| Compound | Space group | Case | Functional | Remark | Formation energy [eV/atom] |
|---|---|---|---|---|---|
| orthorhombic GeNbScSi | Pmc2_1, No. 26 | - | GGA-PBEsol | - | -0.70 |
| Mo2Ti2CN | Pm | - | MACE-MPA-0 (machine-learned potential) | - | -0.70 |
| tetragonal NbO6SbSr2 | I4/m, No. 87 | - | MACE-MPA-0 (machine-learned potential) | - | -2.56 |
| orthorhombic FeNbO4 | Cmmm, No. 65 | - | GGA-PBE | not the ground state; doubtful: it includes the strain energy of another functional's geometry | -2.02 |
| monoclinic InSb3SeTe5 | Pm, No. 6 | - | PET-OMat-S+D3(BJ) (machine-learned potential) | - | -0.19 |
| monoclinic ordered Ni2Ge0.5Si0.5 | C2/m, No. 12 | - | GGA-PBEsol | - | -0.32 |
| rhombohedral ordered Al0.6In0.4N | R-3m, No. 166 | - | GGA-PBE | doubtful: it includes the strain energy of another functional's geometry | -0.45 |
| tetragonal Br10K3ORu2 | I4/mmm, No. 139 | - | GGA-PBE | - | -1.01 |
| orthorhombic GeO4Pb | Cmmm, No. 65 | - | DFT-LDA | - | -1.55 |
| BiSbTe3 | - | nanosheet | DFT-LDA | - | -0.10 |
| rhombohedral Al2In5N5Sb2 | R3m, No. 160 | - | GGA-PBEsol | - | -0.09 |
| cubic CsKSe | F-43m, No. 216 | - | DFT-LDA | - | -1.10 |
| orthorhombic ordered Hf0.25Zr0.75S2 | Amm2, No. 38 | - | GGA-PBE | - | -1.32 |
| tetragonal CuFPPb | P4/mmm, No. 123 | - | PET-MAD-S 1.6 (machine-learned potential) | - | -0.67 |
| tetragonal Al2CaO6Zr | P4/mmm, No. 123 | - | GGA-PBEsol | - | -3.03 |
| FePd | Pm-3m | - | GGA-PBE | not the ground state | 0.05 |